Simulation summary

- Ba2CdAsBi (Cmc21): HSE06 calculated E_gap 0.40 eV
- MgY3Ir3Zn2(010) surface (Amm2, orthorhombic), 6.1 Å thick: HSE06 calculated E_gap 0.00 eV
- Sc4IrBi2 (I4/mcm, tetragonal): HSE12 calculated E_gap 0.00 eV
- ordered BiSbS0.5Te2.5 (Cm, monoclinic), two-dimensional structure, 2-layer: SCAN calculated E_gap 0.53 eV
- SrAg2GeSi (I4mm), (100) surface, 6.6 Å film: HSE06 calculated E_gap 0.00 eV
- InVSe2 (P-6m2, hexagonal): HISS calculated E_gap 0.00 eV
- AgBO2 (C2/c), (001) surface, 7.6 Å film: HSE12 calculated E_gap 4.23 eV
- ordered CdS0.5Se0.5(110) surface (I-42d, tetragonal), 8.4 Å thick: HISS calculated E_gap 2.81 eV
- Ta4Ga2N(100) surface (Pbam, orthorhombic), 7.2 Å thick: HSE06 calculated E_gap 0.00 eV
- ZrSn2S2Se4 (Cm, monoclinic), two-dimensional structure, 2-layer: HSE06+D3 calculated E_gap 1.07 eV
- Sr2Cd2P3 (C2/m, monoclinic): HSE06 calculated E_gap 1.09 eV
- KIrS2, film with its surfaces parallel to the (11-20) planes, about 11 Å thick, orientation given in the ordered crystal's axes, with silver in place of the outermost potassium: optPBE-vdW calculated E_gap 0.51 eV
- RbMoTeO6 (P312, trigonal): r2SCAN calculated E_gap 0.00 eV
- Nb2CSTe (P3m1), sheet, 1 layer: rVV10 calculated E_gap 0.00 eV
- K2HgTe2 (C2/m), (010) surface, 7.0 Å film: r2SCAN+D3(BJ)-ATM calculated E_gap 2.28 eV
- Au2Zn3 (Fdd2, orthorhombic): HSE06 calculated E_gap 0.00 eV